{"formula": "Sc2Pd3Ga(11-20)", "sg": "#164", "xc": "r²SCAN", "surface energy [J/m2]": 1.25}
{"formula": "Y4Ir3Ge", "sg": "Pmm2", "xc": "r2SCAN, from the Fermi surface", "mean plasma frequency [eV]": 2.53}
{"formula": "Ho2Ta2C3", "sg": "#12", "xc": "r²SCAN", "energy of formation [eV/atom]": -0.65}
{"formula": "BaCa6Mg6", "sg": "Immm", "xc": "r²SCAN", "volume [Å³/atom]": 34.2}
{"formula": "Sc6CN2", "sg": "#12", "xc": "r²SCAN", "product of λ and the phonons' mean square energy in r2SCAN [meV²]": 372, "logarithmic mean energy of the phonons that couple in r2SCAN [meV]": 33.3}
{"formula": "Pd2Te", "sg": "Pnma", "case": "(210) surface", "xc": "r2SCAN+rVV10", "work function [eV]": 4.76}
{"formula": "cubic barium stannate", "case": "temperature: 300, mass of: O, mass: 4.0", "xc": "Boltzmann equation in the hybrid HSE06, with O's mass set to 4", "share of the lattice thermal conductivity that is tunnelling between modes at 300 K by the Boltzmann equation in HSE06, with one element's mass changed [%]": 3.20, "share of the heat-carrying phonons' scattering that is by four-phonon collisions at 300 K by the Boltzmann equation in HSE06, with one element's mass changed [%]": 9.6, "free path beyond which half of the heat is carried at 300 K by the Boltzmann equation in HSE06, with one element's mass changed [nm]": 17.2, "lattice thermal conductivity along a at 300 K by the Boltzmann equation in HSE06, with one element's mass changed [W/(m K)]": 12.81, "lattice thermal conductivity along b at 300 K by the Boltzmann equation in HSE06, with one element's mass changed [W/(m K)]": 12.81, "lattice thermal conductivity along c at 300 K by the Boltzmann equation in HSE06, with one element's mass changed [W/(m K)]": 12.81}
{"formula": "Fe7Co4Ga(20-1)", "sg": "#2", "xc": "r²SCAN", "surface energy [J/m2]": 2.42}
{"formula": "ZnGaAsS", "sg": "#160", "case": "gap: own, wavelength: 589, thickness: 500", "xc": "r²SCAN", "calculated height of the onset of absorption above the band gap [eV]": 0.11, "calculated Kane energy of the transition across the least direct gap [eV]": 5.83, "refractive index at 589 nm": 3.00, "birefringence at 589 nm": 0.195}
{"formula": "AgMg2InS4", "sg": "#8", "xc": "a thermal average over PBEsol's bands (fitted to HSE06's, with spin-orbit coupling)", "remark": "not converged", "holes' conductivity mass on HSE06's bands [mₑ]": 1.206}
{"formula": "YAl2Ge2", "sg": "#164", "xc": "r2SCAN, from the Fermi surface", "mean plasma frequency [eV]": 4.83}
{"formula": "antiperovskite manganese copper nitride(210)", "sg": "#221", "xc": "r²SCAN", "surface energy [J/m2]": 1.81}
{"formula": "hexagonal gallium nitride", "xc": "HSE", "calculated band gap [eV]": 3.16, "observed": "band gap = 3.4 eV (hexagonal)"}
{"formula": "AuGaO2", "sg": "P63/mmc", "case": "(21-30) surface", "xc": "r²SCAN", "surface energy [J/m2]": 1.07}
{"formula": "SrNi4O8", "sg": "#166", "case": "gap: HSE06, wavelength: 341, period: 93, width: 28, height: 140", "xc": "Meep, on r2SCAN+U with the gap of HSE06", "wire-grid extinction ratio at 341 nm [dB]": 18.2, "wire-grid transmittance at 341 nm [%]": 72}
{"formula": "Na2Mg2O3", "sg": "#14", "xc": "r²SCAN", "energy of formation [eV/atom]": -2.23}
{"formula": "HfS", "sg": "P4/nmm", "xc": "r²SCAN", "net moment [μB/atom]": 0.00}
{"formula": "GaAl2N3", "sg": "#36", "xc": "Boltzmann equation in r2SCAN", "share of the lattice thermal conductivity that is tunnelling between modes at 300 K by the Boltzmann equation in r2SCAN [%]": 0.18, "ratio of the best direction's lattice thermal conductivity to the worst's at 300 K by the Boltzmann equation in r2SCAN": 1.16, "lattice thermal conductivity in its worst direction at 300 K by the Boltzmann equation in r2SCAN [W/(m K)]": 101.74, "mean width of the phonons, as a share of their frequency, at 300 K by the Boltzmann equation in r2SCAN [%]": 0.28, "mean lattice thermal conductivity in r2SCAN at 300 K [W/(m K)]": 108.87}
{"formula": "In2AlN3", "sg": "#186", "xc": "an optimally tuned hybrid (PBE-based, with a spin-orbit correction)", "calculated excess of the least direct gap over the band gap, by the optimally tuned hybrid [eV]": 0.00}
{"formula": "LiSbO3", "sg": "Pnna", "xc": "r²SCAN", "bulk modulus [GPa]": 116}
{"formula": "Ti4NiC2(130)", "sg": "#63", "case": "treated as non-magnetic", "xc": "r²SCAN", "work function [eV]": 4.10}
{"formula": "SrPtGe2", "sg": "Immm", "xc": "r2SCAN, from the Fermi surface", "mean plasma frequency [eV]": 3.40}
{"formula": "Ti3Ge", "sg": "#82", "xc": "r²SCAN", "calculated band gap [eV]": 0.00}
{"formula": "Ho3ScO6", "sg": "#148", "xc": "Boltzmann equation in r2SCAN", "share of the lattice thermal conductivity that is tunnelling between modes at 300 K by the Boltzmann equation in r2SCAN [%]": 2.97, "ratio of the best direction's lattice thermal conductivity to the worst's at 300 K by the Boltzmann equation in r2SCAN": 1.14, "lattice thermal conductivity in r2SCAN at 300 K in the worst direction [W/(m K)]": 11.35, "mean width of the phonons, as a share of their frequency, at 300 K by the Boltzmann equation in r2SCAN [%]": 1.45, "mean lattice thermal conductivity at 300 K by the Boltzmann equation in r2SCAN [W/(m K)]": 12.41}